Computed values

## diamond cubic Si (Fd-3m), substitutional O dopant (O_{Si}), charge-neutral defect, O relaxed from the lattice site to an interstitial-like position next to a vacancy
r2SCAN + T-matrix and Boltzmann transport results
remark: this method missed its lab check
lattice thermal conductivity at 300 K (1e17 defects/cm³): 164 W/(m K)
lattice thermal conductivity at 300 K (1e18 defects/cm³): 155 W/(m K)
lattice thermal conductivity at 300 K (1e19 defects/cm³): 117 W/(m K)
lattice thermal conductivity at 300 K (1e20 defects/cm³): 51.4 W/(m K)

## 3C-SiC (F-43m), Cd on C's site, charge +4, no free-carrier scattering, 1e20 defects/cm³
PBEsol (partly with r2SCAN force constants) + T-matrix and Boltzmann transport results
remark: the same calculation in r2SCAN missed its lab check on dopants that give free carriers; the defect's scattering is probably a little low; from a small supercell, whose images affect the defect strongly
lattice thermal conductivity at 300 K (with only the defect's force-constant change): 207 W/(m K)

## C (Fd-3m), Br on C's site, charge +1, no free-carrier scattering
PBEsol (partly with r2SCAN force constants) + T-matrix and Boltzmann transport results
remark: the same calculation in r2SCAN missed its lab check on dopants that give free carriers; rough, as it's largely extrapolated to long waves; from a small supercell, whose images affect the defect strongly; the force constants are rough
lattice thermal conductivity at 300 K (1e21 defects/cm³): 119 W/(m K)

## 2H-AlN, substitutional Sb impurity at the Al site (Sb_{Al}), charge state +2, free-carrier scattering neglected, directionally averaged
r2SCAN + T-matrix and Boltzmann transport results
remark: this method missed its lab check on dopants that give free carriers; the defect's scattering is probably a little low
lattice thermal conductivity at 300 K (1e17 defects/cm³): 343 W/(m K)
lattice thermal conductivity at 300 K (1e18 defects/cm³): 329 W/(m K)
lattice thermal conductivity at 300 K (1e19 defects/cm³): 261 W/(m K)
lattice thermal conductivity at 300 K (1e20 defects/cm³): 127 W/(m K)
lattice thermal conductivity at 300 K (1e21 defects/cm³): 37.7 W/(m K)

## MgO (Fm-3m), N on O's site, neutral, 1 unpaired electron, 1e20 defects/cm³
r2SCAN + T-matrix and Boltzmann transport results
remark: this method missed its lab check; leaves out scattering by the defect's spin or reorientation; the change in the bonds probably reaches beyond the atoms calculated
lattice thermal conductivity at 300 K (with only the defect's mass change): 53.7 W/(m K)
lattice thermal conductivity at 300 K (with only the defect's force-constant change): 44.2 W/(m K)

## alpha-Al2O3 (R-3c), Nb on Al's site, charge +2, no free-carrier scattering, 1e20 defects/cm³
r2SCAN + T-matrix and Boltzmann transport results
remark: this method missed its lab check on dopants that give free carriers; the defect's scattering is probably a little low; may not be converged in the phonon mesh
lattice thermal conductivity at 300 K (perpendicular to c): 27.9 W/(m K)
lattice thermal conductivity at 300 K (along c): 28.5 W/(m K)

## ZnInGaO4 (R3m), substitutional Ge impurity at the Zn site (Ge_{Zn}), orientationally averaged, ordered configuration, 1×10²⁰ cm⁻³ defects in the +2 charge state, without scattering by free carriers
HSE06 (partly with r2SCAN force constants) + T-matrix and Boltzmann transport results
remark: the same calculation in r2SCAN missed its lab check on dopants that give free carriers; the defect's scattering is probably a little low; the real, disordered material conducts heat much less well
lattice thermal conductivity at 300 K (free paths limited by boundaries to 20 nm): 5.13 W/(m K)
lattice thermal conductivity at 300 K (free paths limited by boundaries to 100 nm): 8.71 W/(m K)
lattice thermal conductivity at 300 K (free paths limited by boundaries to 1000 nm): 14.5 W/(m K)

## 3C-GaP, Cu interstitial (Cu_{i}), q = +1, n_def = 1 × 10²⁰ cm⁻³, no scattering by free carriers
r2SCAN + T-matrix and Boltzmann transport results
remark: this method missed its lab check on dopants that give free carriers; the defect's scattering is probably a little low; may not be converged in the phonon mesh
lattice thermal conductivity at 300 K (free paths limited by boundaries to 20 nm): 6.07 W/(m K)
lattice thermal conductivity at 300 K (free paths limited by boundaries to 100 nm): 12.3 W/(m K)
lattice thermal conductivity at 300 K (free paths limited by boundaries to 1000 nm): 21.0 W/(m K)